First-principles data

## MnPb on amorphous HfO2
r²SCAN with HSE06 band edges results
remark: a learned potential made the glass; doubtful
hole barrier: 3.79 eV